r²SCAN run on CaY2Te2Br4 (C2/m) finished: net magnetic moment μ = 0.00 μB per atom
r²SCAN run on Zn2SbI (I-42d) finished: electronic dielectric permittivity ε_el (r2SCAN meta-GGA) = 7.76
a calculation of masses (PBEsol's bands fitted to HSE06's, with spin-orbit coupling) run on Li2BaP2 (I4/mmm) finished: assured HSE06 complexity factor for holes = 6.1, assured DOS mass m_d* for holes from HSE06 = 1.86 mₑ
r²SCAN run on Li2NiO2 (P-3m1) finished: largest site-resolved magnetic moment = 1.63 Bohr magnetons, magnetisation μ_0M = 0.00 T, E(lowest non-FM order) − E(FM) = -1 meV per magnetic atom